When an N DB with two Si back bonds near the Si3N4/GaN interfaces on the polar faces (2.4 Å into the amorphous Si3N4 from interface 2, the N face, (000-1), of GaN against Si3N4, total charge +1, reaction: N-H + H on an anion → bare N + H2) is calculated with DFT-r2SCAN (remark: one path at one site in one model; a lower spin state wasn't relaxed; not checked against measurements), the forward activation energy is 3.77 eV and the reverse reaction barrier is 1.71 eV.
We ran DFT-HSE06 on an O vacancy near the interface of amorphous HfO2 on amorphous InGaZnO4 (1.9 Å into the amorphous HfO2 from interface 1, total charge +2, reaction: H in the O vacancy + H on a nearby anion → the vacancy + H2) (remark: one path at one site in one model; the reactants have a lower arrangement; not checked against measurements) and found that its forward activation energy is 0.55 eV and its reaction energy ΔE_r (E_FS − E_IS) is 0.11 eV.
When intact Zn–O bond near the amorphous SiO2/amorphous InGaZnO4 interface (0.6 Å into the amorphous SiO2 from interface 1, total charge 0, reaction: Zn-O + H2O → Zn-OH + H-O) is calculated with DFT-r2SCAN (remark: one path at one site in one model; the bonds that change differ from those named; not checked against measurements), the forward activation energy is 1.99 eV, the reverse reaction barrier is 0.27 eV and the reaction energy ΔE_r (E_FS − E_IS) is 1.72 eV.
We ran RPBE on oxygen vacancy near the a-Al2O3/a-In3GaZn2O8 interface (0.4 Å into the amorphous In3GaZn2O8 from interface 1, total charge 0, reaction: the O vacancy + H2 → 2 H on its cations) (remark: one path at one site in one model; not checked against measurements) and found that its forward activation energy is 0.68 eV, its reverse reaction barrier is 0.97 eV and its reaction energy ΔE_r (E_FS − E_IS) is -0.29 eV.